compound  space group  functional  result  measured
rock-salt zirconium monocarbide  #225  r2SCAN  unit-cell parameter a 4.713 Å; D_calc 6.550 g/cm3; average nearest-neighbor distance ⟨dNN⟩ 2.357 Å  a = 4.685 Å, density 6730 kg/m³
HfCoNiIn  #119  r2SCAN  unit-cell parameter a 4.424 Å; c 6.261 Å; D_calc 11.13 g/cm3; average nearest-neighbor distance ⟨dNN⟩ 2.710 Å; mean separation ⟨d⟩ between indium and its 8 closest neighbors 2.710 Å  -